DFT results

Task: estimate the r2SCAN result for Sc5CN4 (I4/m, No. 87).
Answer: absorptive part ε2 of the interband dielectric function averaged from 800 to 2500 nm 7.2

Q: What does r2SCAN give for Pd2Pt3Ga2 (C2/m, No. 12)?
A: The absorptive part ε2 of the interband dielectric function averaged from 800 to 2500 nm is 36.

Q: What does r2SCAN give for FeCo2Pt (I-4m2, No. 119)?
A: The absorptive part ε2 of the interband dielectric function averaged from 800 to 2500 nm is 35.

Task: estimate the r2SCAN result for Ta5RuRh4 (P4/mmm, No. 123).
Answer: absorptive part ε2 of the interband dielectric function averaged from 800 to 2500 nm 26

Task: estimate the r2SCAN result for LaRh3PtB (P6/mmm, No. 191).
Answer: absorptive part ε2 of the interband dielectric function averaged from 800 to 2500 nm 38

Q: What does r2SCAN give for VIrSi (P-6m2, No. 187)?
A: The absorptive part ε2 of the interband dielectric function averaged from 800 to 2500 nm is 27.

Q: What does r2SCAN give for Rh2InSn (I4/mmm, No. 139)?
A: The absorptive part ε2 of the interband dielectric function averaged from 800 to 2500 nm is 20.

Task: estimate the r2SCAN result for RbCoOsP2 (I-4m2).
Answer: absorptive part ε2 of the interband dielectric function averaged from 800 to 2500 nm 6.0

Q: What does r2SCAN give for BaAl3Ge (I4mm, No. 107)?
A: The absorptive part ε2 of the interband dielectric function averaged from 800 to 2500 nm is 28.

Q: What does r2SCAN give for SrAg3Au8 (R3m, No. 160)?
A: The absorptive part ε2 of the interband dielectric function averaged from 800 to 2500 nm is 42.

Q: What does r2SCAN give for Pd5AuAs2 (Immm, No. 71)?
A: The absorptive part ε2 of the interband dielectric function averaged from 800 to 2500 nm is 47.

Task: estimate the r²SCAN+rVV10 result for Ba3Pt2Sb3 (Cmcm).
Answer: absorptive part ε2 of the interband dielectric function averaged from 800 to 2500 nm 12